According to r2SCAN+rVV10, scandium(III) telluride (Sc<sub>2</sub>Te<sub>3</sub>) in R-3m, rhombohedral has a density of 5.24 g/cm³ and a cohesive energy of 4.57 eV/atom. Measurements on Sc2Te3 (phase not stated) find a density of 5.29 g/cm³ and a cohesive energy of 4.38 eV per atom (heats of formation).

At the r2SCAN+DMFT at 600 K level, AgZn<sub>3</sub>O<sub>4</sub> in P4<sub>2</sub>/mmc, tetragonal (double counting: following, bands: r2scan, kelvin: 600) shows a magnetic ions' share of the states at the poorer edge of that gap of 0.00 %.

At the DFT-r2SCAN level, V<sub>8</sub>WGe in Amm2, orthorhombic shows a density of 8.06 g/cm³, a cohesive energy of 5.05 eV/atom and a states at Fermi level of 1.099 per eV per atom.

At the DFT-r2SCAN level, BaZn<sub>4</sub>O<sub>5</sub> in P2<sub>1</sub>, monoclinic shows a density of 5.84 g/cm³, an energy above competing phases of 29 meV/atom and a cohesive energy of 4.05 eV/atom.

According to DFT-r2SCAN, La3NiAlS7 in P63 has a bulk modulus of 59 GPa.

At the r2SCAN+U level, Cu2GaRh3O7 in P21/m (no spin) shows a computed least direct gap of 1.21 eV.

At the DFT-PBEsol level, Fe<sub>2</sub>CuAl<sub>3</sub> in P4/mmm, tetragonal (remark: the magnetic order is undecided) shows a largest atomic moment of 0.18 μB, a magnetisation of 0.06 T, a size of the spin polarisation at Fermi level of 39 % and a lead of parallel spins over the best other order of 0.0 meV per magnetic atom.

At the r2SCAN+rVV10 level, GeV2S7 in P-1 shows a computed least direct gap of 0.29 eV.

According to DFT-r2SCAN, La<sub>3</sub>CuO<sub>5</sub> in P-1, triclinic has a volume of 16.9 Å³ per atom.

At the revTPSS level, ScPdAuGa in F-43m shows a bulk modulus of 137 GPa.

According to DFT-r2SCAN, HgZnF<sub>4</sub> in P2/c, monoclinic has a density of 7.21 g/cm³, an energy above competing phases of 21 meV/atom and a cohesive energy of 2.96 eV/atom.

At the DFT-r2SCAN level, Mg2Ga2O5 in C2/m (no spin) shows a formation energy of -2.47 eV per atom.

According to DFT-HSE06, AlCrO<sub>2</sub> in R-3m, rhombohedral has a largest atomic moment of 3.02 μB and a magnetisation of 0.00 T.

At the DFT-PBEsol level, Mg2Ta3Be12C10 in P4/mmm shows a magnetic moment of 0.00 μB per atom.

At the DFT-r2SCAN level, CoAlCr<sub>2</sub>N<sub>4</sub> in R-3m, rhombohedral shows a bulk modulus of 286 GPa.

According to DFT-r2SCAN, Nb<sub>3</sub>Mn in Pm-3n, cubic has a largest atomic moment of 3.40 μB, a magnetisation of 0.33 T, a size of the spin polarisation at Fermi level of 15 % and a lead of parallel spins over the best other order of 94 meV per magnetic atom.

According to r2SCAN+U, CsCuZnF<sub>6</sub> in Cm, monoclinic has a magnetic moment of 0.00 μB per atom.

According to DFT-r2SCAN, LiBa2BrO6 in Fm-3m has a computed band gap of 1.26 eV.

According to DFT-r2SCAN, Ti5Mn4 in P-31m has a magnetic moment of 0.43 μB per atom.

According to r2SCAN+rVV10, Fe<sub>3</sub>TaSe<sub>5</sub> in P2<sub>1</sub>, monoclinic has a volume of 22.6 Å³ per atom.

At the DFT-r2SCAN level, NbOF in Pmmm, orthorhombic shows a computed band gap of 0.00 eV.

According to a learned potential, harmonic, on a structure that the potential relaxed and DFT didn't, Al2TeS5 in C2/m has a lowest optical phonon at Γ (negative if imaginary) by a learned potential of -30 cm⁻¹, a highest phonon at Γ without the LO shift by a learned potential of 505 cm⁻¹, a lowest phonon among the waves that double the cell (negative if imaginary) by a learned potential of -47 cm⁻¹, a most imaginary phonon (negative, or 0 if there is none) by a learned potential of -47 cm⁻¹ and a top of the phonon spectrum by a learned potential of 525 cm⁻¹.

According to DFT-r2SCAN, TiMnCo<sub>4</sub>Ge<sub>2</sub> in I4<sub>1</sub>/amd, tetragonal has a volume of 11.9 Å³ per atom.

According to DFT-r2SCAN, Ba3BiO6 in P21/c has a bulk modulus of 82 GPa.